Relaxed structures from a DFT study of these cases, among others:
- the reaction N(surface) + 3 HBr(g) → 3 Br(surface) + NH3(g) on a rearranged form of bare β-Si3N4(0001), after replacing 0.7 N per nm² by 3 Br each
- the reaction N(surface) + 3/2 Br2(g) → 3 Br(surface) + 1/2 N2(g) on a rearranged form of bare β-Si3N4(0001), after replacing 0.7 N per nm² by 3 Br each
- the reaction N(surface) + 3 HBr(g) → 3 Br(surface) + NH3(g) on a rearranged form of bare β-Si3N4(0001), after replacing 1.3 N per nm² by 3 Br each
- the reaction N(surface) + 3/2 Br2(g) → 3 Br(surface) + 1/2 N2(g) on a rearranged form of bare β-Si3N4(0001), after replacing 1.3 N per nm² by 3 Br each
- the removal of one surface atom as SiBr4(g) on a rearranged form of bare β-Si3N4(0001), after replacing 1.3 N per nm² by 3 Br each
- the reaction N(surface) + 3 HBr(g) → 3 Br(surface) + NH3(g) on a rearranged form of bare β-Si3N4(0001), after replacing 2.0 N per nm² by 3 Br each
- the reaction N(surface) + 3/2 Br2(g) → 3 Br(surface) + 1/2 N2(g) on a rearranged form of bare β-Si3N4(0001), after replacing 2.0 N per nm² by 3 Br each
- the removal of one surface atom as SiBr4(g) on a rearranged form of bare β-Si3N4(0001), after replacing 2.0 N per nm² by 3 Br each

They can include metastable forms and reference structures, such as a clean host or a free molecule. Learned potentials proposed many of the starting structures, and made any amorphous part.

The surface at one coverage (Br3H18N59Si45), relaxed in r2SCAN+rVV10 with the first 60 atoms held:
125
Lattice="13.1581 0 0 -6.5791 11.3953 0 0 0 27" pbc="T T F"
H 10.907 0.976 2
H 6.859 1.361 2
H 1.971 1.461 2
H 4.328 4.775 2
H 0.28 5.159 2
H 8.55 5.26 2
H -2.251 8.573 2
H 6.859 8.958 2
H 1.971 9.058 2
H 4.546 1.866 2.36
H -0.657 2.727 2.36
H 9.269 3.005 2.359
H -2.033 5.664 2.36
H 5.922 6.525 2.36
H 2.689 6.803 2.359
H 4.546 9.463 2.36
H -0.657 10.323 2.36
H -3.89 10.602 2.359
N 8.772 0 3.197
Si 10.487 0.212 3.197
Si 7.731 1.379 3.197
Si 1.52 2.207 3.197
N -0.203 2.392 3.197
N 4.609 2.426 3.197
N 8.752 2.779 3.197
N 2.193 3.798 3.197
Si 3.908 4.011 3.197
Si 1.152 5.177 3.197
Si 8.099 6.006 3.197
N -1.97 6.225 3.197
N 6.376 6.191 3.197
N 2.173 6.577 3.197
N -4.386 7.597 3.197
Si -2.672 7.809 3.197
Si 7.731 8.975 3.197
Si 1.52 9.804 3.197
N -0.203 9.989 3.197
N 4.609 10.023 3.197
N -4.406 10.375 3.197
N 4.386 0 4.649
N 10.985 1.02 4.649
N 1.97 1.372 4.649
N 6.783 1.406 4.649
Si 5.059 1.591 4.649
Si -1.152 2.42 4.649
Si 9.251 3.586 4.649
N -2.193 3.799 4.649
N 4.406 4.818 4.649
N 0.203 5.205 4.649
N 8.549 5.171 4.649
Si -1.52 5.389 4.649
Si 5.427 6.218 4.649
Si 2.672 7.384 4.649
N 4.386 7.597 4.649
N -2.173 8.617 4.649
N 1.97 8.969 4.649
N 6.782 9.003 4.649
Si 5.059 9.188 4.649
Si -1.152 10.017 4.649
Si -3.908 11.183 4.649
Si 1.562 2.278 6.012
N 2.268 3.815 6.038
N 8.737 7.58 6.02
Si 10.463 0.229 6.135
Si 7.772 1.372 6.116
N -0.173 2.414 6.057
N 4.622 2.437 6.096
N 8.769 2.815 6.146
Si 3.958 4.052 6.128
Si 1.203 5.13 6.062
Si 8.057 6.008 6.07
N -1.9 6.238 6.093
N 6.329 6.185 6.119
N 2.24 6.515 6.085
Si -2.718 7.783 6.05
Si 7.78 8.975 6.059
N -0.266 10.008 6.149
N 4.595 10.02 6.139
N -4.422 10.413 6.106
Si 1.443 9.737 6.177
N 2.182 11.335 6.204
N 2.207 1.481 7.352
N -2.495 8.778 7.384
N 10.952 1.159 7.504
N 6.75 1.367 7.494
Si 5.037 1.539 7.51
Si -1.131 2.563 7.495
N 0.279 4.791 7.499
N 8.742 5.355 7.478
N 6.849 9.038 7.495
Si -3.885 11.245 7.533
N 4.358 4.889 7.645
Si -1.35 5.425 7.553
Si 2.668 7.3 7.599
N 1.618 8.685 7.559
Si 5.096 9.203 7.577
Si -1.245 9.925 7.611
Si 9.197 3.71 7.672
Si 5.534 6.266 7.719
N -2.189 3.9 7.78
N 4.368 7.657 7.762
N -2.192 11.379 7.757
N -1.03 6.722 8.615
Si 0.398 7.818 8.611
Si 6.881 2.549 8.704
Si 7.055 10.142 8.736
Si 1.461 1.87 8.816
Si 8.292 6.428 8.793
N -0.24 1.863 8.87
N 5.144 2.596 8.932
N 6.663 6.433 8.923
N 1.73 6.593 8.905
Si -2.231 7.92 8.875
Si 11.588 0.672 9.019
N 8.311 3.193 9.025
Si 1.168 4.931 9.024
N 5.395 10.383 8.955
N -4.844 11.167 9.027
N 2.257 3.466 9.124
Si 3.999 3.911 9.064
N -0.708 9.108 9.074
N -3.694 7.366 9.457
Br 10.448 1.076 10.831
Br -0.039 4.687 10.861
Br 4.372 5.008 10.925

The surface at one coverage (Br3H18N59Si45), relaxed in r2SCAN+rVV10 with the first 60 atoms held:
125
Lattice="13.1581 0 0 -6.5791 11.3953 0 0 0 27" pbc="T T F"
H 10.907 0.976 2
H 6.859 1.361 2
H 1.971 1.461 2
H 4.328 4.775 2
H 0.28 5.159 2
H 8.55 5.26 2
H -2.251 8.573 2
H 6.859 8.958 2
H 1.971 9.058 2
H 4.546 1.866 2.36
H -0.657 2.727 2.36
H 9.269 3.005 2.359
H -2.033 5.664 2.36
H 5.922 6.525 2.36
H 2.689 6.803 2.359
H 4.546 9.463 2.36
H -0.657 10.323 2.36
H -3.89 10.602 2.359
N 8.772 0 3.197
Si 10.487 0.212 3.197
Si 7.731 1.379 3.197
Si 1.52 2.207 3.197
N -0.203 2.392 3.197
N 4.609 2.426 3.197
N 8.752 2.779 3.197
N 2.193 3.798 3.197
Si 3.908 4.011 3.197
Si 1.152 5.177 3.197
Si 8.099 6.006 3.197
N -1.97 6.225 3.197
N 6.376 6.191 3.197
N 2.173 6.577 3.197
N -4.386 7.597 3.197
Si -2.672 7.809 3.197
Si 7.731 8.975 3.197
Si 1.52 9.804 3.197
N -0.203 9.989 3.197
N 4.609 10.023 3.197
N -4.406 10.375 3.197
N 4.386 0 4.649
N 10.985 1.02 4.649
N 1.97 1.372 4.649
N 6.783 1.406 4.649
Si 5.059 1.591 4.649
Si -1.152 2.42 4.649
Si 9.251 3.586 4.649
N -2.193 3.799 4.649
N 4.406 4.818 4.649
N 0.203 5.205 4.649
N 8.549 5.171 4.649
Si -1.52 5.389 4.649
Si 5.427 6.218 4.649
Si 2.672 7.384 4.649
N 4.386 7.597 4.649
N -2.173 8.617 4.649
N 1.97 8.969 4.649
N 6.782 9.003 4.649
Si 5.059 9.188 4.649
Si -1.152 10.017 4.649
Si -3.908 11.183 4.649
Si 10.455 0.19 6.027
N 2.214 3.787 6.017
Si 3.908 3.987 6.049
N 2.193 11.369 6.011
Si 7.78 1.346 6.075
Si 1.508 2.241 6.108
N -0.208 2.448 6.102
N 4.712 2.42 6.147
N 8.779 2.764 6.112
Si 1.182 5.146 6.084
Si 8.022 5.989 6.123
N 6.336 6.287 6.097
N 2.12 6.62 6.091
N 8.773 7.546 6.132
Si -2.692 7.771 6.088
Si 7.755 8.955 6.126
Si 1.507 9.821 6.105
N -0.224 10.008 6.116
N 4.585 10.012 6.081
N -4.377 10.397 6.138
N -1.888 6.211 6.165
N 10.867 1.122 7.326
N 4.197 5.052 7.287
Si -1.204 2.404 7.527
N 8.18 5.01 7.519
Si 5.366 6.271 7.539
Si 2.681 7.473 7.489
N -2.327 8.754 7.462
N 6.774 8.891 7.521
Si 5.067 9.233 7.535
N 6.978 1.117 7.639
N 1.99 1.521 7.581
Si 9.242 3.663 7.585
N 0.361 5 7.639
N 2.04 9.085 7.559
Si -1.185 10.091 7.555
Si -3.933 11.301 7.585
Si 5.288 1.696 7.669
N -2.191 3.848 7.73
Si -1.382 5.401 7.7
N 4.368 7.672 7.707
N 4.42 0.119 7.825
Si 6.95 4.193 8.613
N 5.45 3.04 8.749
Si -1.511 7.939 8.693
Si 11.085 0.462 8.906
Si 8.247 1.415 8.861
Si 4.354 4.41 8.882
Si 1.568 5.362 8.866
N 1.717 7.04 8.892
N -0.395 9.212 8.922
N 5.248 10.293 8.911
N -5.006 10.916 8.917
N -0.593 1.634 8.981
N 8.285 3.1 8.984
N 5.884 5.488 9.032
N -1.578 6.385 9.047
Si 6.936 9.749 9.014
Si 1.066 1.208 9.056
Si 1.253 8.713 9.067
N 9.481 0.568 9.456
N 2.779 4.467 9.458
Br 7.238 8.454 10.762
Br 1.892 1.835 11.002
Br 1.992 9.312 11.032

The surface at one coverage (Br6H18N58Si45), relaxed in r2SCAN+rVV10 with the first 60 atoms held:
127
Lattice="13.1581 0 0 -6.5791 11.3953 0 0 0 27" pbc="T T F"
H 10.907 0.976 2
H 6.859 1.361 2
H 1.971 1.461 2
H 4.328 4.775 2
H 0.28 5.159 2
H 8.55 5.26 2
H -2.251 8.573 2
H 6.859 8.958 2
H 1.971 9.058 2
H 4.546 1.866 2.36
H -0.657 2.727 2.36
H 9.269 3.005 2.359
H -2.033 5.664 2.36
H 5.922 6.525 2.36
H 2.689 6.803 2.359
H 4.546 9.463 2.36
H -0.657 10.323 2.36
H -3.89 10.602 2.359
N 8.772 0 3.197
Si 10.487 0.212 3.197
Si 7.731 1.379 3.197
Si 1.52 2.207 3.197
N -0.203 2.392 3.197
N 4.609 2.426 3.197
N 8.752 2.779 3.197
N 2.193 3.798 3.197
Si 3.908 4.011 3.197
Si 1.152 5.177 3.197
Si 8.099 6.006 3.197
N -1.97 6.225 3.197
N 6.376 6.191 3.197
N 2.173 6.577 3.197
N -4.386 7.597 3.197
Si -2.672 7.809 3.197
Si 7.731 8.975 3.197
Si 1.52 9.804 3.197
N -0.203 9.989 3.197
N 4.609 10.023 3.197
N -4.406 10.375 3.197
N 4.386 0 4.649
N 10.985 1.02 4.649
N 1.97 1.372 4.649
N 6.783 1.406 4.649
Si 5.059 1.591 4.649
Si -1.152 2.42 4.649
Si 9.251 3.586 4.649
N -2.193 3.799 4.649
N 4.406 4.818 4.649
N 0.203 5.205 4.649
N 8.549 5.171 4.649
Si -1.52 5.389 4.649
Si 5.427 6.218 4.649
Si 2.672 7.384 4.649
N 4.386 7.597 4.649
N -2.173 8.617 4.649
N 1.97 8.969 4.649
N 6.782 9.003 4.649
Si 5.059 9.188 4.649
Si -1.152 10.017 4.649
Si -3.908 11.183 4.649
N 8.757 7.597 6.02
Si -2.714 7.791 6.026
N 2.217 11.382 6.046
Si 10.485 0.159 6.079
Si 7.761 1.345 6.1
Si 1.521 2.243 6.109
N -0.214 2.397 6.116
N 4.604 2.431 6.099
N 8.753 2.781 6.099
N 2.172 3.816 6.079
Si 3.869 4.018 6.105
Si 1.14 5.185 6.131
Si 8.099 6.031 6.101
N -2.02 6.203 6.07
N 6.364 6.197 6.102
N 2.168 6.601 6.126
Si 7.742 8.957 6.093
Si 1.518 9.826 6.112
N -0.194 10.037 6.093
N -4.427 10.4 6.095
N 4.702 9.996 6.166
N -2.296 8.746 7.305
N 10.843 1.097 7.473
N 6.828 1.245 7.533
N 2.074 1.48 7.545
Si 5.115 1.604 7.526
Si -1.182 2.433 7.545
Si 9.215 3.626 7.527
N 4.24 4.89 7.523
N 0.138 5.067 7.527
N 8.7 5.298 7.529
Si -1.587 5.403 7.528
Si 5.388 6.209 7.53
Si -1.17 9.991 7.524
Si -3.863 11.261 7.489
Si 2.623 7.452 7.583
N 6.934 8.787 7.644
N 1.981 9.078 7.573
N 4.415 0.032 7.691
N 10.934 3.791 7.745
Si 5.181 9.171 7.715
N 4.379 7.606 7.755
Si 11.67 0.298 8.704
N -0.378 1.581 8.917
N 5.329 2.67 8.89
N 8.198 3.305 8.886
N 6.223 5.476 8.875
N -1.43 6.512 8.859
N 1.514 7.079 8.904
Si -2.138 8.091 8.889
Si -4.99 9.147 8.864
N -4.843 10.828 8.875
Si 1.273 1.1 9.043
Si 7 2.128 9.018
Si 4.91 4.307 9.01
Si 7.848 5.03 9.031
Si 0.253 5.969 9.011
Si 1.063 8.779 9.044
N -0.595 9.218 8.987
N 5.035 10.145 9.074
N -3.743 8.282 9.413
Br 3.855 4.846 10.846
Br 7.19 1.07 10.913
Br 2.152 1.736 10.932
Br 0.256 4.79 10.865
Br 2.092 9.391 10.896
Br 8.66 5.597 10.982

The surface at one coverage (Br6H18N58Si45), relaxed in r2SCAN+rVV10 with the first 60 atoms held:
127
Lattice="13.1581 0 0 -6.5791 11.3953 0 0 0 27" pbc="T T F"
H 10.907 0.976 2
H 6.859 1.361 2
H 1.971 1.461 2
H 4.328 4.775 2
H 0.28 5.159 2
H 8.55 5.26 2
H -2.251 8.573 2
H 6.859 8.958 2
H 1.971 9.058 2
H 4.546 1.866 2.36
H -0.657 2.727 2.36
H 9.269 3.005 2.359
H -2.033 5.664 2.36
H 5.922 6.525 2.36
H 2.689 6.803 2.359
H 4.546 9.463 2.36
H -0.657 10.323 2.36
H -3.89 10.602 2.359
N 8.772 0 3.197
Si 10.487 0.212 3.197
Si 7.731 1.379 3.197
Si 1.52 2.207 3.197
N -0.203 2.392 3.197
N 4.609 2.426 3.197
N 8.752 2.779 3.197
N 2.193 3.798 3.197
Si 3.908 4.011 3.197
Si 1.152 5.177 3.197
Si 8.099 6.006 3.197
N -1.97 6.225 3.197
N 6.376 6.191 3.197
N 2.173 6.577 3.197
N -4.386 7.597 3.197
Si -2.672 7.809 3.197
Si 7.731 8.975 3.197
Si 1.52 9.804 3.197
N -0.203 9.989 3.197
N 4.609 10.023 3.197
N -4.406 10.375 3.197
N 4.386 0 4.649
N 10.985 1.02 4.649
N 1.97 1.372 4.649
N 6.783 1.406 4.649
Si 5.059 1.591 4.649
Si -1.152 2.42 4.649
Si 9.251 3.586 4.649
N -2.193 3.799 4.649
N 4.406 4.818 4.649
N 0.203 5.205 4.649
N 8.549 5.171 4.649
Si -1.52 5.389 4.649
Si 5.427 6.218 4.649
Si 2.672 7.384 4.649
N 4.386 7.597 4.649
N -2.173 8.617 4.649
N 1.97 8.969 4.649
N 6.782 9.003 4.649
Si 5.059 9.188 4.649
Si -1.152 10.017 4.649
Si -3.908 11.183 4.649
N 8.77 0.01 5.949
Si 10.444 0.219 6.01
N 2.185 3.736 5.961
N 2.187 6.508 6.049
Si 7.776 1.353 6.065
Si 1.505 2.198 6.115
N -0.213 2.4 6.106
N 8.769 2.768 6.083
Si 3.851 4.02 6.127
Si 1.169 5.096 6.056
Si 8.093 6.011 6.062
N -1.96 6.229 6.107
N 6.386 6.298 6.076
N -4.344 7.562 6.075
Si -2.668 7.833 6.12
Si 7.75 8.913 6.133
Si 1.561 9.842 6.102
N -0.179 10.003 6.102
N 4.51 10.009 6.062
N -4.401 10.37 6.133
N 4.714 2.466 6.164
N 10.778 1.185 7.325
N 8.382 5.061 7.439
Si -1.197 2.389 7.529
Si 9.319 3.631 7.515
N 0.265 4.967 7.505
Si -1.423 5.394 7.506
N -2.283 8.76 7.518
N 6.999 1.14 7.642
N 1.979 1.462 7.586
N 3.755 4.994 7.623
Si 2.99 6.574 7.575
Si 5.97 7.002 7.623
N 6.857 8.526 7.604
N 2.325 9.334 7.604
Si 4.095 9.296 7.595
Si -1.107 10.078 7.563
Si -3.94 11.231 7.595
Si 5.328 1.754 7.666
N -2.158 3.85 7.703
N 4.356 7.604 7.749
N 4.448 0.127 7.835
Si 7.154 4.31 8.462
N 5.654 3.231 8.6
N 6.179 5.702 8.799
N -1.179 6.479 8.833
N 1.736 6.967 8.751
N -0.207 9.205 8.819
N 5.016 10.249 8.752
N -5.209 10.795 8.789
Si 11.007 0.477 8.893
Si 8.263 1.459 8.855
N 8.381 3.144 8.918
Si 4.776 4.669 8.944
Si 1.438 8.693 8.938
Si 6.673 9.653 8.898
Si 1.009 1.097 9.012
N -0.633 1.574 8.979
Si 0.461 5.87 8.974
Si -1.579 8.112 8.97
N 9.445 0.596 9.524
Br -2.745 8.529 10.772
Br 6.686 8.604 10.846
Br 2.091 1.667 10.852
Br 0.439 4.78 10.865
Br 3.94 4.903 10.938
Br 2.224 9.124 10.947

The surface at one coverage (Br9H18N57Si45), relaxed in r2SCAN+rVV10 with the first 60 atoms held:
129
Lattice="13.1581 0 0 -6.5791 11.3953 0 0 0 27" pbc="T T F"
H 10.907 0.976 2
H 6.859 1.361 2
H 1.971 1.461 2
H 4.328 4.775 2
H 0.28 5.159 2
H 8.55 5.26 2
H -2.251 8.573 2
H 6.859 8.958 2
H 1.971 9.058 2
H 4.546 1.866 2.36
H -0.657 2.727 2.36
H 9.269 3.005 2.359
H -2.033 5.664 2.36
H 5.922 6.525 2.36
H 2.689 6.803 2.359
H 4.546 9.463 2.36
H -0.657 10.323 2.36
H -3.89 10.602 2.359
N 8.772 0 3.197
Si 10.487 0.212 3.197
Si 7.731 1.379 3.197
Si 1.52 2.207 3.197
N -0.203 2.392 3.197
N 4.609 2.426 3.197
N 8.752 2.779 3.197
N 2.193 3.798 3.197
Si 3.908 4.011 3.197
Si 1.152 5.177 3.197
Si 8.099 6.006 3.197
N -1.97 6.225 3.197
N 6.376 6.191 3.197
N 2.173 6.577 3.197
N -4.386 7.597 3.197
Si -2.672 7.809 3.197
Si 7.731 8.975 3.197
Si 1.52 9.804 3.197
N -0.203 9.989 3.197
N 4.609 10.023 3.197
N -4.406 10.375 3.197
N 4.386 0 4.649
N 10.985 1.02 4.649
N 1.97 1.372 4.649
N 6.783 1.406 4.649
Si 5.059 1.591 4.649
Si -1.152 2.42 4.649
Si 9.251 3.586 4.649
N -2.193 3.799 4.649
N 4.406 4.818 4.649
N 0.203 5.205 4.649
N 8.549 5.171 4.649
Si -1.52 5.389 4.649
Si 5.427 6.218 4.649
Si 2.672 7.384 4.649
N 4.386 7.597 4.649
N -2.173 8.617 4.649
N 1.97 8.969 4.649
N 6.782 9.003 4.649
Si 5.059 9.188 4.649
Si -1.152 10.017 4.649
Si -3.908 11.183 4.649
N 2.234 3.843 5.936
N 8.713 7.61 5.936
N 2.211 11.337 5.936
Si 10.439 0.232 6.103
Si 7.737 1.256 6.069
Si 1.624 2.274 6.069
N 4.554 2.436 6.067
N -0.121 2.475 6.071
N 8.783 2.666 6.071
Si 3.9 4.054 6.075
Si 1.159 5.126 6.103
Si 8.139 6.037 6.103
N 6.395 6.167 6.103
N -2.083 6.255 6.071
N 2.144 6.572 6.103
Si -2.781 7.866 6.069
Si 7.698 8.947 6.075
Si 1.561 9.79 6.075
N -0.167 10.033 6.067
N 4.62 10.051 6.103
N -4.386 10.322 6.067
N 4.242 4.933 7.508
Si 5.457 6.205 7.547
Si 2.645 7.365 7.547
N 6.765 8.804 7.508
N 2.151 9.053 7.508
Si 5.056 9.22 7.547
N 6.931 0.816 7.596
N 10.509 1.167 7.603
Si 4.173 1.702 7.588
N 2.407 1.796 7.596
Si 9.604 2.702 7.611
Si -0.563 3.168 7.61
N 0.314 4.719 7.603
Si -2.462 5.525 7.611
N 8.914 5.509 7.603
N -2.759 8.784 7.596
Si -3.56 10.36 7.588
Si -0.613 10.729 7.588
N 4.386 0 7.745
N -2.193 3.799 7.8
N 4.386 7.597 7.781
N -0.155 1.76 8.658
N 5.204 2.59 8.725
N 8.181 3.053 8.658
N -1.447 6.582 8.659
N -0.359 9.392 8.725
N -4.845 10.808 8.725
N 6.354 5.298 8.776
N 1.411 7.042 8.777
N 5.393 10.451 8.776
Si 11.597 0.729 8.876
Si 1.459 1.147 8.872
Si 6.843 1.961 8.872
Si 4.949 4.258 8.941
Si 7.992 4.786 8.876
Si 0.149 5.88 8.876
Si -1.723 8.287 8.872
Si 1.213 8.779 8.941
Si 6.996 9.753 8.941
Br 10.71 1.295 10.814
Br 0.102 4.829 10.814
Br 3.904 4.834 10.775
Br 8.925 5.271 10.814
Br 7.02 8.56 10.775
Br 2.235 9.397 10.775
Br 6.874 1.054 10.874
Br 2.229 1.628 10.874
Br -2.524 8.714 10.875

The surface at one coverage (Br12H18N56Si45), relaxed in r2SCAN+rVV10 with the first 60 atoms held:
131
Lattice="13.1581 0 0 -6.5791 11.3953 0 0 0 27" pbc="T T F"
H 10.907 0.976 2
H 6.859 1.361 2
H 1.971 1.461 2
H 4.328 4.775 2
H 0.28 5.159 2
H 8.55 5.26 2
H -2.251 8.573 2
H 6.859 8.958 2
H 1.971 9.058 2
H 4.546 1.866 2.36
H -0.657 2.727 2.36
H 9.269 3.005 2.359
H -2.033 5.664 2.36
H 5.922 6.525 2.36
H 2.689 6.803 2.359
H 4.546 9.463 2.36
H -0.657 10.323 2.36
H -3.89 10.602 2.359
N 8.772 0 3.197
Si 10.487 0.212 3.197
Si 7.731 1.379 3.197
Si 1.52 2.207 3.197
N -0.203 2.392 3.197
N 4.609 2.426 3.197
N 8.752 2.779 3.197
N 2.193 3.798 3.197
Si 3.908 4.011 3.197
Si 1.152 5.177 3.197
Si 8.099 6.006 3.197
N -1.97 6.225 3.197
N 6.376 6.191 3.197
N 2.173 6.577 3.197
N -4.386 7.597 3.197
Si -2.672 7.809 3.197
Si 7.731 8.975 3.197
Si 1.52 9.804 3.197
N -0.203 9.989 3.197
N 4.609 10.023 3.197
N -4.406 10.375 3.197
N 4.386 0 4.649
N 10.985 1.02 4.649
N 1.97 1.372 4.649
N 6.783 1.406 4.649
Si 5.059 1.591 4.649
Si -1.152 2.42 4.649
Si 9.251 3.586 4.649
N -2.193 3.799 4.649
N 4.406 4.818 4.649
N 0.203 5.205 4.649
N 8.549 5.171 4.649
Si -1.52 5.389 4.649
Si 5.427 6.218 4.649
Si 2.672 7.384 4.649
N 4.386 7.597 4.649
N -2.173 8.617 4.649
N 1.97 8.969 4.649
N 6.782 9.003 4.649
Si 5.059 9.188 4.649
Si -1.152 10.017 4.649
Si -3.908 11.183 4.649
N 8.814 0.053 5.898
Si 10.472 0.246 6.042
N 6.419 6.252 6.05
N 2.197 6.454 6.022
N 8.781 7.573 5.985
Si 1.617 9.888 6.046
Si 7.751 1.343 6.102
N 4.597 2.503 6.06
N 8.718 2.791 6.104
N 2.127 3.711 6.07
Si 3.799 4.051 6.068
Si 1.109 5.074 6.099
Si 8.149 6.016 6.066
N -1.981 6.272 6.085
Si -2.719 7.888 6.137
Si 7.718 8.875 6.106
N 4.548 10.03 6.056
N -0.106 10.093 6.064
N -4.454 10.307 6.083
Si 1.576 2.093 6.178
N -0.196 2.324 6.188
N 10.824 1.117 7.446
N 2.511 1.244 7.384
Si 9.189 3.603 7.543
N 8.71 5.283 7.503
Si -1.551 5.45 7.531
Si 3.005 6.55 7.539
N -2.62 8.93 7.549
Si 4.105 9.294 7.542
Si -3.495 10.736 7.456
N 7.001 0.941 7.642
Si 4.173 1.736 7.569
Si -1.197 2.425 7.621
N 0.165 5.011 7.561
N 3.832 5.001 7.583
Si 5.93 6.919 7.553
N 6.857 8.439 7.63
N 2.381 9.439 7.585
Si -0.453 10.779 7.63
N 4.356 7.602 7.698
N 10.917 3.835 7.77
N 4.583 0.067 7.857
N 5.13 2.821 8.641
N 1.73 7.054 8.611
N 6.212 5.615 8.697
N -1.233 6.725 8.699
N -0.116 9.388 8.678
N 7.971 3.288 8.796
Si -1.581 8.413 8.818
N 5.029 10.19 8.762
Si 6.72 2.112 8.884
Si 4.863 4.511 8.853
Si 7.781 5.021 8.936
Si 0.378 6.087 8.916
Si 1.474 8.754 8.873
Si 11.224 0.461 8.968
Si 6.474 9.328 9.035
N -0.695 1.689 9.177
Br -4.828 10.572 9.479
Br 9.623 0.792 10.396
Br 8.816 5.683 10.749
Si -0.195 1.96 10.792
Br 6.252 8.122 10.838
Br 6.416 1.128 10.861
Br 1.925 2.482 10.884
Br 4.139 5 10.882
Br -2.27 8.809 10.896
Br 2.213 9.011 10.934
Br 0.541 5.653 11.055
Br 12.8 0.052 11.947
Br -1.537 3.26 11.954

The surface at one coverage (Br12H18N56Si45), relaxed in r2SCAN+rVV10 with the first 60 atoms held:
131
Lattice="13.1581 0 0 -6.5791 11.3953 0 0 0 27" pbc="T T F"
H 10.907 0.976 2
H 6.859 1.361 2
H 1.971 1.461 2
H 4.328 4.775 2
H 0.28 5.159 2
H 8.55 5.26 2
H -2.251 8.573 2
H 6.859 8.958 2
H 1.971 9.058 2
H 4.546 1.866 2.36
H -0.657 2.727 2.36
H 9.269 3.005 2.359
H -2.033 5.664 2.36
H 5.922 6.525 2.36
H 2.689 6.803 2.359
H 4.546 9.463 2.36
H -0.657 10.323 2.36
H -3.89 10.602 2.359
N 8.772 0 3.197
Si 10.487 0.212 3.197
Si 7.731 1.379 3.197
Si 1.52 2.207 3.197
N -0.203 2.392 3.197
N 4.609 2.426 3.197
N 8.752 2.779 3.197
N 2.193 3.798 3.197
Si 3.908 4.011 3.197
Si 1.152 5.177 3.197
Si 8.099 6.006 3.197
N -1.97 6.225 3.197
N 6.376 6.191 3.197
N 2.173 6.577 3.197
N -4.386 7.597 3.197
Si -2.672 7.809 3.197
Si 7.731 8.975 3.197
Si 1.52 9.804 3.197
N -0.203 9.989 3.197
N 4.609 10.023 3.197
N -4.406 10.375 3.197
N 4.386 0 4.649
N 10.985 1.02 4.649
N 1.97 1.372 4.649
N 6.783 1.406 4.649
Si 5.059 1.591 4.649
Si -1.152 2.42 4.649
Si 9.251 3.586 4.649
N -2.193 3.799 4.649
N 4.406 4.818 4.649
N 0.203 5.205 4.649
N 8.549 5.171 4.649
Si -1.52 5.389 4.649
Si 5.427 6.218 4.649
Si 2.672 7.384 4.649
N 4.386 7.597 4.649
N -2.173 8.617 4.649
N 1.97 8.969 4.649
N 6.782 9.003 4.649
Si 5.059 9.188 4.649
Si -1.152 10.017 4.649
Si -3.908 11.183 4.649
N 4.501 2.449 6.033
N 2.163 3.863 5.978
N 8.746 7.543 6.029
Si 1.577 9.837 6.036
N -0.148 10.085 6.046
N -4.373 10.279 6.04
N 2.264 11.385 5.995
Si 10.516 0.216 6.12
Si 7.77 1.299 6.093
N -0.169 2.345 6.079
Si 1.576 2.285 6.092
N 8.733 2.75 6.094
Si 3.83 4.065 6.072
Si 8.093 5.978 6.129
N -1.979 6.248 6.15
N 6.353 6.157 6.112
N 2.165 6.606 6.142
Si -2.739 7.819 6.126
Si 7.723 8.896 6.061
N 4.644 10.019 6.112
Si 1.11 5.195 6.151
N 2.11 9.061 7.433
Si 4.132 1.711 7.543
Si -1.078 2.401 7.533
Si 9.211 3.531 7.55
N 0.181 4.987 7.502
Si -1.41 5.252 7.463
Si 5.373 6.194 7.538
N 6.798 8.755 7.492
Si 5.101 9.169 7.539
Si -3.554 10.369 7.544
Si -0.586 10.819 7.536
N 6.952 0.871 7.606
N 10.887 1.085 7.555
N 2.375 1.759 7.595
N 4.167 4.912 7.551
N 8.662 5.206 7.56
Si 2.651 7.421 7.596
N -2.695 8.816 7.624
N 4.388 0.017 7.696
N 10.945 3.734 7.768
N 4.383 7.603 7.754
N 5.158 2.582 8.643
N -0.284 9.553 8.745
N -4.825 10.74 8.696
N -0.143 1.561 8.753
N 8.019 3.147 8.785
Si 1.478 1.066 8.884
Si 6.771 1.981 8.906
N 6.177 5.423 8.869
Si 1.34 9.036 8.95
Si 7.055 9.645 8.947
N 5.41 10.248 8.893
Si 11.639 0.503 9.006
Si 4.9 4.225 8.977
Si 7.762 4.873 9.007
Si -1.74 8.725 9.033
N 1.763 7.352 9.149
Br -1.73 6.49 9.52
Br 2.405 10.272 10.377
Si 1.771 6.763 10.756
Br 7.186 8.469 10.785
Br 6.644 1.165 10.95
Br 10.898 1.347 10.927
Br 2.26 1.441 10.911
Br 1.122 4.682 10.868
Br -2.637 9.527 10.85
Br 8.591 5.268 11.015
Br 4.485 4.167 11.133
Br 3.641 7.276 11.803
Br 0.263 7.878 11.973
